{"formula": "bare Cu(111)", "case": "reaction Ru(PhEt)(Et-chd) → Ru(Et-chd)* + PhEt* (Ru(PhEt)(Et-chd) = (1-ethyl-1,4-cyclohexadiene)(ethylbenzene)ruthenium) at a full inhibitor layer of butanethiol (bound by BuSH → C4H9S* + ½ H2; 6.1 per nm²), 1.48 nm² cell, gas at 10 Pa", "xc": "transition-state theory on r2SCAN+rVV10", "remark": "not checked against measurements; a surface atom is drawn up, over an unknown barrier; from a constrained structure, not a true saddle; its electronic state is in doubt; the final products' energy is unknown; the top may be a constrained point on the way into the layer; with estimated vibrations", "log10(r_net / s⁻¹) per site at 150 °C, competing reactions neglected": -40.6, "log10(r_net / s⁻¹) per site at 250 °C, competing reactions neglected": -32.7, "log10(r_net / s⁻¹) per site at 350 °C, competing reactions neglected": -27.3}
{"formula": "bare TiN(100)", "case": "reaction Ru(acac)2(CO)2 → C12H13O6Ru* + H* (by C-H scission, with the H going to the surface's N; Ru(acac)2(CO)2 = bis(acetylacetonato)dicarbonylruthenium) at a full inhibitor layer of aniline (bound by aniline → C6H6N* + ½ H2; 4.5 per nm²), 1.78 nm² cell", "xc": "r2SCAN+rVV10", "remark": "not checked against measurements; from a constrained structure, not a true saddle", "ETS − E(separated reactants) [eV]": 3.56, "transition-state energy relative to the adsorbed state [eV]": 4.20, "change in transition-state energy due to the inhibitor (inhibited − uninhibited, most favorable site on each) [eV]": 5.81}
{"formula": "disordered RuO2 layer on Ru(0001), with 3.8 OH per nm² (a model of ruthenium's native oxide)", "case": "bis(ethylcyclopentadienyl)ruthenium adsorbed on a full inhibitor layer of acetic acid (bound by AcOH + OH* → C2H3O2* + H2O; 3.8 per nm²), less one molecule per cell,, 1.57 nm² periodic slab model", "xc": "transition-state theory on r2SCAN+rVV10", "remark": "not checked against measurements; a better pose may have been missed; one patch of a glass that a learned potential made; the reference layer relaxed to a lower form; with estimated vibrations", "Arrhenius activation energy for molecular desorption (250 °C) [eV]": 0.88, "log10 of the prefactor of molecular desorption in s⁻¹ at 250 °C": 18.2, "common logarithm of k_des in s⁻¹ for the molecularly adsorbed species leaving intact at 150 °C": 7.7, "common logarithm of k_des in s⁻¹ for the molecularly adsorbed species leaving intact at 250 °C": 9.8, "common logarithm of k_des in s⁻¹ for the molecularly adsorbed species leaving intact at 350 °C": 11.1}
{"formula": "a-Al2O3 (7.2 OH/nm²)", "case": "reaction O-H* + HfCl4 → O-HfCl3* + HCl at a full inhibitor layer of bis(dimethylamino)dimethylsilane (bound by SiMe2(NMe2)2 + H* → SiC4H12N* + C2H7N; 1.8 per nm²), 1.11 nm² surface unit cell, gas-phase pressure of 10 Pa", "xc": "transition-state theory on r2SCAN+rVV10", "remark": "not checked against measurements; a lower path may exist; from a constrained structure, not a true saddle; one patch of a glass that a learned potential made; the separated products may be too high; the slab has a lower form; the top may be a constrained point on the way into the layer; with estimated vibrations", "log10(r_net / s⁻¹) per site at 150 °C, competing reactions neglected": -1.8, "log10(r_net / s⁻¹) per site at 250 °C, competing reactions neglected": 0.8}
{"formula": "tungsten (110) surface with an ordered (2×1) oxygen adlayer in three-fold hollows at half-monolayer coverage", "case": "HfCl4 adsorbed on a full inhibitor layer of butanethiol (bound by BuSH → C4H9S* + ½ H2; 5.3 per nm²), less one molecule per cell,, 1.70 nm² periodic slab model", "xc": "transition-state theory on rev-vdW-DF2//r2SCAN+rVV10", "remark": "not checked against measurements; the adsorbed precursor has a lower state, perhaps behind a barrier; the reference layer relaxed to a lower form; with estimated vibrations", "common logarithm of k_des in s⁻¹ for the molecularly adsorbed species leaving intact at 150 °C": 12.6}
{"formula": "amorphous MoO3, OH coverage 4.1 nm⁻² (native MoOx model)", "case": "MoCl5 adsorbed on a full inhibitor layer of butylphosphonic acid (bound by BuPO3H2 + OH* → PC4H10O3* + H2O; 3.4 per nm²), 1.46 nm² periodic slab model", "xc": "transition-state theory on optB88-vdW//r2SCAN+rVV10", "remark": "not checked against measurements; one patch of a glass that a learned potential made; with estimated vibrations", "Arrhenius activation energy for molecular desorption (400 °C) [eV]": 1.14, "common logarithm of k_des in s⁻¹ for the molecularly adsorbed species leaving intact at 250 °C": 6.4, "common logarithm of k_des in s⁻¹ for the molecularly adsorbed species leaving intact at 400 °C": 8.9, "common logarithm of k_des in s⁻¹ for the molecularly adsorbed species leaving intact at 550 °C": 10.4}
{"formula": "Cu2O(100) with 5.6 bridging OH per nm² (a model of copper's native oxide), carrying the product of O-H* + Ru(EtCp)(dmpd) → O-Ru(EtCp)* + Hdmpd", "case": "reaction Ru(EtCp)* + H2 → RuH* + EtCpH, 1.43 nm² surface unit cell, gas-phase pressure of 10 Pa", "xc": "transition-state theory on r2SCAN+rVV10", "remark": "not checked against measurements; the precursor's own reaction is doubtful", "EA (Arrhenius) for volatile product desorption at 250 °C [eV]": 2.42, "log₁₀ of the Arrhenius prefactor for desorption of the gaseous reaction product, in s⁻¹, at 250 °C": 19.8, "base-10 logarithm of the product desorption rate constant in s⁻¹ at 250 °C": -3.5}
{"formula": "amorphous SiO2 at 4.1 OH·nm⁻² bearing the O-Co(CO)2* species left when CoCp(CO)2 reacts with O-H* and gives off C5H6", "case": "reaction Co(CO)2* + H2 → CoH(CO)2* + H* (with that H on an atom that held the fragment), 1.45 nm² surface unit cell, gas-phase pressure of 10 Pa", "xc": "transition-state theory on ωB97M-V//r2SCAN+rVV10", "remark": "not checked against measurements; a higher saddle may lie on the way; a lower path may exist; one patch of a glass that a learned potential made; other bonds change too; the precursor's own reaction is doubtful; the slab has a lower form; with estimated vibrations", "log10 k_fwd (k_fwd in s⁻¹, adsorbed reactant) at 250 °C": 2.5}